| Crystal | System | Method | Remark | Result |
|---|---|---|---|---|
| orthorhombic (Pca2_1) Hf0.5Zr0.5O2(001) ferroelectric capacitor with Mo(110) electrodes at zero bias | 8 cation planes thick, ordered alloy, bcc Mo strained to fit the film, abrupt single-domain model, polarization counted from cubic fluorite, with 1 O added for each outermost cation at its top interface, at the bottom electrode | PBEsol on r2SCAN+rVV10 geometries | the same calculation in r2SCAN+rVV10 missed its lab check; includes any change in the interface's bonding | change in the electron barrier on polarization switching (pointing away from the electrode minus toward it) 0.08 eV |
| reaction Ti(NH3)CpCl* → Ti(NH2)CpCl* + H* on N/Ti-terminated TiN(100) | - | harmonic transition-state theory on r2SCAN+rVV10//rev-vdW-DF2 | the same calculation in rev-vdW-DF2 missed its lab check on barriers | log10 of the forward rate constant in s⁻¹ (200 °C) 8.9; log10 of the forward rate constant in s⁻¹ (300 °C) 9.5; log10 of the forward rate constant in s⁻¹ (400 °C) 9.9; log10 of the backward rate constant in s⁻¹ (300 °C, per site at unit coverages) 2.2 |
| reaction Ir(C2H4)2(Cp)* + H* → Ir(C2H4)2* + CpH* on Ir(211) | - | rev-vdW-DF2 | this method puts whole depositions too far uphill; an adsorbate's ring lies on the surface, and has nearly left its metal | reaction energy (each species adsorbed separately) -0.52 eV |
| O2 on Ru(0001) with 1.9 preadsorbed MeCp ligands per nm² | simulation cell of 1.59 nm² in the surface plane | rev-vdW-DF2 | an adsorbed state may be short-lived | shortest bond from adsorbate O to surface Ru 1.97 Å; O-O bond length within the adsorbate 1.46 Å |
| Ti-substituted Pbca ZrO2 (antipolar orthorhombic), Ti/(all cations) = 12.5% | on a (111) polar-phase template at +2% epitaxial strain, in its own energetically favored orientation, one Zr28Ti4O64 quasirandom configuration | HSE06 on r2SCAN+rVV10 geometries | not checked against measurements | computed band gap (counting any defect levels) 4.5 eV |
| Si3N4(0001) (β phase) covered by NH2 at 6.0 per nm² and NH at 6.0 per nm² | etch step (*N)2(*NH)SiF + HF(g) + HF(g) → (*N)2SiF2···*NH2 + HF(g) (HF adding across the Si-N back bond (to *NH), with a second HF as the proton's relay), lateral cell area of 1.50 nm² | RPBE//r2SCAN+rVV10 | not checked against measurements; a proton is already shared or passed in the adsorbed state | co-adsorption energy of both molecules before reaction (negative if bound) -1.04 eV |
| one F atom on a suspended h-BN monolayer with a N-centred tetravacancy (the N and its three nearest neighbours removed) | - | r2SCAN+rVV10 | r2SCAN+rVV10 missed the one such barrier measured; bonds of the sheet break open | energy relative to the free atom (at the transition state for passing through) -3.11 eV; energy relative to ½ F2 (at the transition state for passing through) -2.27 eV; energy relative to an adatom on the pristine sheet (at the transition state for passing through) -1.48 eV |
| rutile SnO2 | Tc on the Sn site, charge +2, spin 1/2, about D2h symmetry, nucleus: Sn with 6 O at 2.04 to 2.14 Å, 3.21 Å from the atom with the most spin, mean of 2 alike | DD-PBE0 on HSE06 geometries | - | net spin on the atom (in its Voronoi cell) 0.017 electrons |